First-principles data

Q: What does harmonic transition-state theory on r2SCAN+rVV10//rev-vdW-DF2 give for H₂O* → OH* + H* over Mo(110) carrying 1.1 PhMe/nm² (supercell area of 1.75 nm²) (remark: the same calculation in rev-vdW-DF2 missed its lab check on clean surfaces' barriers; any barrier to entering the layer is left out)?
A: The log10 γ (reaction probability per gas-phase collision with the surface, no blocking by the layer, 300 °C) is 0.0.

Task: estimate the harmonic transition-state theory on optB88-vdW//rev-vdW-DF2 result for the reaction CH₃CH(CH₃)OH* → CH₃CH(CH₃)O* + H* on Ru(0001) precovered with 1.3 hfac per nm² (1.59 nm² cell, hfac: hexafluoroacetylacetonate) (remark: the same calculation in rev-vdW-DF2 missed its lab check on clean surfaces' barriers; the barrier may be too high, as the path starts above the reactants' lowest state; any barrier to entering the layer is left out; may be too fast, as any rise to the separated fragments isn't counted).
Answer: log10 γ (reaction probability per gas-phase collision with the surface, no blocking by the layer, 300 °C) 0.0